Simulation summary

Co17 H3 Y2 [R3̄m] by r2SCAN => bulk resistivity times mean free path along the axis where the product is largest 21.4 ×10⁻¹⁶ Ω m², current spin polarisation P 81 %
TiTa2O6 [C2/m] by r²SCAN+U => bulk resistivity times mean free path along the axis where the product is largest 89.8 ×10⁻¹⁶ Ω m²
In3 Sb3 Zr10 [P6̄2m] by r2SCAN => bulk resistivity times mean free path along the axis where the product is largest 43.1 ×10⁻¹⁶ Ω m²
Co1 H1 Pt1 V2 [P4/mmm] by r2SCAN => bulk resistivity times mean free path along the axis where the product is largest 14.4 ×10⁻¹⁶ Ω m², current spin polarisation P -3 %